First-principles data

Calculations on V_Hf in ferroelectric orthorhombic HfO2 (spin magnetic moments of 0 and 1 μB in charge states -2 and -3, respectively, metastable in charge state -3) with HISS (remark: a lower electronic state was found; one charge is never the lowest (negative U); one vibration describes it poorly; such barriers missed their lab check, and real ones can be far lower) yield a classical hole-capture energy barrier from the crossing of the configuration-coordinate curves, initial charge -3 of 0.48 eV.